Ga2Au2Sn (P3m1) | PET-MAD-S 1.6 (machine-learned potential) | cell volume per atom 21 Å3/atom
CaAuGa6 (P4/mmm) | DFT-PBEsol | cell volume per atom 20 Å3/atom
Sn4GeSiC2 (Pm), uniaxially strained by +4.5% along [100] | DFT-r2SCAN | cell volume per atom 23 Å3/atom
Ru3CuAl2 (P3m1) | DFT-PBEsol | cell volume per atom 13 Å3/atom
TiRh4Zn2Ge (P4/mmm), P4/mmm order with 33% unlike pairs | DFT-r2SCAN | cell volume per atom 14 Å3/atom
SrTiV2O8 (P-3m1) | PET-OMat-S (machine-learned potential) | cell volume per atom 15 Å3/atom
HfAuB4 (P6/mmm) | MACE-MPA-0 (machine-learned potential) | cell volume per atom 10 Å3/atom
Cs2NaSbO4 (I-4) | DFT-r2SCAN | cell volume per atom 22 Å3/atom
Cu4Zn3 (Immm), at 7.5 GPa | DFT-r2SCAN | cell volume per atom 12 Å3/atom
TiCo (Pm-3m) | PET-OMat-S (machine-learned potential) | cell volume per atom 13 Å3/atom
RuAl2 (I4/mmm), uniaxially strained by -1% along [110] | AM05 | cell volume per atom 14 Å3/atom
antiperovskite Y3SnC | TM | cell volume per atom 23 Å3/atom
MoPtTi (Cmmm) | HISS+SOC | cell volume per atom 15 Å3/atom
Y4PbPTe2 (Imma) | DFT-PBEsol | cell volume per atom 27 Å3/atom
La4Bi3Te (Pmmm) | DFT-r2SCAN | cell volume per atom 36 Å3/atom
SO2Cl2 (Fdd2) | vdW-DF2 | cell volume per atom 21 Å3/atom